First-principles data

amorphous-like RuO$_2$ layer on Ru(0001) with 3.8 surface OH per nm² (modelling Ru's native oxide), H2 adsorbed on a full inhibitor layer of bis(dimethylamino)dimethylsilane (bound by SiMe2(NMe2)2 + H* → SiC4H12N* + C2H7N; 1.9 per nm²), 1.57 nm² cell by r2SCAN+rVV10 (remark: one patch of a glass that a learned potential made; the reference surface relaxed to a lower form) → change in the cell's dipole moment on adsorption (positive if its positive end points outward) 0.01 e Å, change in work function on adsorption -0.02 eV, zero-point correction to the adsorption energy 0.06 eV, harmonic entropy of adsorption (250 °C, 1 bar) -78 J/(mol K)